Simulation summary

DFT-PBEsol gives Hf3FeCo2 in P-3m1, No. 164 (+4.5% shear strain between [11-20] and [1-100]) a mean NN distance of 2.641 Å, a shortest center-to-vertex distance in the Hf coordination polyhedron of 2.635 Å and a largest Hf–ligand distance in the first coordination shell of 2.741 Å. DFT-r2SCAN gives Mn2Ga5 in P4/mbm, No. 127 (-4.5% biaxial strain in the (001) plane, other dimensions held) a mean NN distance of 2.529 Å, a shortest center-to-vertex distance in the Mn coordination polyhedron of 2.526 Å and a largest Mn–ligand distance in the first coordination shell of 2.693 Å.